Computed values

Calculations on Hf3VCN3 (I4mm) with DFT-PBEsol (remark: not the ground state) yield a mean atomic volume of 11.1 Å³ per atom. With DFT-r2SCAN, we obtain for MgLa2Ga3 (P4/mmm) a density of states within about 0.2 eV of the Fermi energy of 0.562 states/eV per atom, a polycrystalline shear modulus in the Voigt-Reuss-Hill approximation of 27.27 GPa, a polycrystalline Young's modulus (Hill) of 70.40 GPa, a c11 of 66.70 GPa, a c12 of 49.20 GPa and a c13 of 42.03 GPa. Calculations on Au3VTe4 (P-43m) with DD-RSH-CAM (remark: doubtful: differences from other cells or methods may come from unequal k-meshes, smearings or other settings) yield a computed lowest direct bandgap of 1.116 eV. Calculations on MgCd4S3Te2 (I-4m2) with DFT-PBEsol yield an electron effective mass m* of 0.11 m0. With optB86b-vdW, we obtain for Y3Al2InN6 (C2/m) (on the lattice of Y3Sc2InN6) a computed VBM–CBM gap of 1.17 eV. With DFT-PBEsol, we obtain for Sn2PbSiO8 (Imm2) a bulk modulus K of 187 GPa. Calculations on cubic Ca2Ge (+1.5% biaxial strain in the (001) plane, other dimensions held) with LC-ωPBE yield a computed VBM–CBM gap of 4.80 eV. Calculations on AgCuGa2O4 (P-6m2) (-2.4% biaxial strain in the (0001) plane) with DFT-HSE06 yield a computed VBM–CBM gap of 1.74 eV. With DFT-HSE06, we obtain for CdZn4Se4Te (R3m) (at 2 GPa) a computed VBM–CBM gap of 0.72 eV. Calculations on MgYScIn (F-43m) with AM05 yield a wavenumber of the lowest-lying optical phonon at the Brillouin zone centre (negative if imaginary) of 141.2 cm-1. With DFT-r2SCAN, we obtain for Cd2Zn3SSe4 (R3m) (-4.5% biaxial strain in the (11-20) plane, other dimensions held) (remark: without LO-TO splitting) a highest-frequency Γ mode without LO–TO splitting of 356 cm-1. Calculations on Ti4As4Te3Se (C2) with PET-MAD-S 1.6 (machine-learned potential) yield a polycrystalline shear modulus in the Voigt-Reuss-Hill approximation of 54.84 GPa, a polycrystalline Young's modulus (Hill) of 132.6 GPa, a highest zone-center phonon frequency of the computed cell of 288.6 cm-1, a ΔH_mix relative to TiAsTe (Immm) and TiAsSe (Immm) of 11.42 meV/atom, a VRH Poisson's ratio of 0.209 and a vL (polycrystal) of 4.755 km/s.